First-principles data

We ran HISS on a regular Si-Si bond with added OH near the interface of nitrided SiO2 on Si(001) (located in Si, interface 1 at a distance of 1.2 Å) (remark: one site in one model; a metastable level in HSE06; a lower structure may be missing; its rebonding leaves an atom further out short of a bond; the defect moves or rebonds away from this site; the same calculation in HSE06 missed its lab check) and found that its E_t − E_v (0/-1), Si is 1.25 eV.